Calculated properties

* Ta8CuAuAlGa in P422, tetragonal: DFT (PBEsol) mean atomic volume 16.7 Å³/atom
* D022 NbAl3, scandium-on-niobium substitution, with 20% scandium: TM electronic DOS in a window of about ±0.4 eV centered on the Fermi energy 0.293 states/eV per atom
* Mg3Y4Ru2 in P2/m, (110) surface, 13.6 Å film: DFT (PBEsol) electronic DOS in a window of about ±0.2 eV centered on the Fermi energy 0.805 states/eV per atom
* In2AlNAs2 in I-4m2, tetragonal, (100)-oriented surface, 4.0 Å thin film: DFT (LDA) computed band gap 0.40 eV
* ZrTiSiGe in Pm, monoclinic, (010)-oriented surface, 16.6 Å thin film: DFT (PBEsol) work function Φ 3.77 eV
* Mn4Co8SnPb3 in Pm-3m: r²SCAN+rVV10 electronic DOS in a window of about ±0.4 eV centered on the Fermi energy 0.623 states/eV per atom, spin polarization P close to the Fermi level -14.53 %, maximum site-projected spin moment 3.587 μB, mixing enthalpy with respect to Fm-3m MnCo2Sn and Fm-3m MnCo2Pb 1.286 meV atom⁻¹
* Al2Ti2GeO9 in C2/m, monoclinic: hybrid DFT (HSE06) unit cell dimension a 14.90 Å, b-axis lattice constant 5.649 Å, lattice parameter c 7.267 Å
* D022 TaAl3 in I4/mmm, tetragonal, rhenium-on-aluminum substitution (site 1 of 2), 1-in-27 replacement: vdW-DF3-opt1 electronic DOS in a window of about ±0.4 eV centered on the Fermi energy 0.317 states/eV per atom
* CaNbRh2 in P4/mmm, tetragonal, (110)-oriented surface, 8.9 Å thin film: rev-vdW-DF2 (remark: doubtful: it includes the strain energy of another functional's geometry) γ_surf 1.48 J/m²
* Pd7AgSe2 in I4/mmm, tetragonal, neutral palladium vacancy defect (12-fold site), 30-atom simulation cell, with respect to the elemental phases: DFT (PBEsol) energy of formation 1.43 eV
* BeZn2Te3 in Imm2, orthorhombic, (100)-oriented surface, 10.4 Å thin film: hybrid DFT (HSE06) γ_surf 0.30 J/m²
* BaCuGe3 in I4mm: PET-OMat-S (machine-learned potential) mean atomic volume 21.8 Å³/atom